DFT results

[DFT (PBE)] Fe₇Ni in Im-3m, +1.6% biaxial strain parallel to (111), zero out-of-plane strain: mean distance to the closest neighbouring atom = 2.476 Å, smallest first-neighbour distance of iron = 2.476 Å, first-shell Fe bond distance (max.) = 2.512 Å
[DFT (PBE)] Mo₂Ag₂Cu in I4mm, +2.25% [100]/[001] shear strain: mean distance to the closest neighbouring atom = 2.687 Å, smallest first-neighbour distance of copper = 2.672 Å, first-shell Cu bond distance (max.) = 2.807 Å
[DFT (r2SCAN)] NaMgSb in P4/nmm, with the lattice vectors of NaMgBi: mean distance to the closest neighbouring atom = 3.035 Å, average distance from the Sb site to its 9 nearest neighbors = 3.219 Å
[DFT (LDA)] RuPtIr₄Si₆ in I-42m, with the lattice vectors of RuPtNi₄Si₆: mean distance to the closest neighbouring atom = 2.314 Å, average distance from the Ir site to its 8 nearest neighbors = 2.342 Å
[DFT (PBE)] Cu₂WS₂Se₂, freestanding sheet, under an in-plane biaxial strain of +1.6%: mean distance to the closest neighbouring atom = 2.308 Å, vertical distance between the top and bottom atoms = 2.683 Å, smallest first-neighbour distance of selenium = 2.382 Å, first-shell Se bond distance (max.) = 2.477 Å
[DFT (PBEsol)] gamma-Nb4N3 in I4/mmm, +3% biaxial strain in the (001) plane, other dimensions held: mean distance to the closest neighbouring atom = 2.154 Å, smallest first-neighbour distance of niobium = 2.144 Å, first-shell Nb bond distance (max.) = 2.245 Å
[DFT (PBE)] TaHfN2 in Imm2, on the lattice of TaNbN2: mean distance to the closest neighbouring atom = 2.217 Å, average distance from the Hf site to its 6 nearest neighbors = 2.243 Å
[DFT (PBE)] GeSi₄ in R-3m, [1-100] axis strained by +1.5%, remaining dimensions unchanged: mean distance to the closest neighbouring atom = 2.379 Å, smallest first-neighbour distance of germanium = 2.410 Å, first-shell Ge bond distance (max.) = 2.492 Å
[DFT (PBEsol)] CdZnSi2S6 in R3, +1.12% shear strain between [11-20] and [1-100]: mean distance to the closest neighbouring atom = 2.278 Å, smallest first-neighbour distance of cadmium = 2.534 Å, first-shell Cd bond distance (max.) = 2.537 Å
[DFT (LDA)] Hf3ZrO8 in C2/m, -3% biaxial strain in the (001) plane, other dimensions held: mean distance to the closest neighbouring atom = 2.033 Å, smallest first-neighbour distance of oxygen = 2.031 Å, first-shell O bond distance (max.) = 2.037 Å
[DFT (PBEsol)] WSe2, sheet: mean distance to the closest neighbouring atom = 2.525 Å, vertical distance between the top and bottom atoms = 3.351 Å, unit-cell parameter a = 3.273 Å, average distance from the Se site to its 3 nearest neighbors = 2.525 Å
[DFT (r2SCAN)] HfTa3C4 in C2/m, +2% biaxial strain in the (100) plane, other dimensions held: mean distance to the closest neighbouring atom = 2.262 Å, smallest first-neighbour distance of tantalum = 2.248 Å, first-shell Ta bond distance (max.) = 2.292 Å